Calculated properties

PbSn5Se6 in C2/m; r2SCAN; a-axis lattice constant 7.402 Å; unit cell dimension b 12.82 Å; cell length c 7.399 Å; density ρ 6.397 g cm⁻³; avg. NN distance rNN 2.991 Å; lattice angle β of the conventional cell 109.5 deg